Computed values

* Pb2SeTe (Pmm2, no. 25), uniaxial strain ∥ [010]: +1.6%: PBEsol atomic volume 31.7 Å^3/atom
* Zn4PtIr2 (Cmmm, no. 65): r²SCAN+SOC atomic volume 15.0 Å^3/atom
* magnesium hafnate (MgHfO3) (R3c, no. 161): r²SCAN atomic volume 11.4 Å^3/atom
* BaPbBO3Br (P3), +2.4% biaxial strain in the (0001) plane: r²SCAN-L atomic volume 23.4 Å^3/atom
* Pb2AuNi (P-3m1, no. 164), -2.4% biaxial strain parallel to (10-10): r²SCAN atomic volume 21.5 Å^3/atom
* NbCrSr2O6 (C2/m, no. 12): r²SCAN (remark: not the ground state) atomic volume 12.2 Å^3/atom
* XeF2 (I4/mmm): r²SCAN+D3(BJ) atomic volume 20.9 Å^3/atom
* InNbTi2 (Cmmm, no. 65): MACE-MPA-0 (machine-learned potential) atomic volume 18.5 Å^3/atom
* HgCs2Br (Cmcm, no. 63): PET-MAD-S 1.6 (machine-learned potential) atomic volume 50.8 Å^3/atom
* Ba4Hf3O10 (I4/mmm), at 2 GPa: PBEsol atomic volume 15.0 Å^3/atom
* BaWF6 (Fm-3m): PET-MAD-S 1.6 (machine-learned potential) atomic volume 24.0 Å^3/atom
* NbMo (Imma): PBEsol atomic volume 16.3 Å^3/atom
* HfZrO4 (Cmmm), at 6 GPa: PBEsol atomic volume 12.2 Å^3/atom
* In4NP3 (P3m1): r²SCAN atomic volume 23.1 Å^3/atom
* RePd8 (I4/mmm): GFN1-xTB (tight binding) atomic volume 15.9 Å^3/atom
* Co3Ge (Pm-3m): HSE06 atomic volume 12.3 Å^3/atom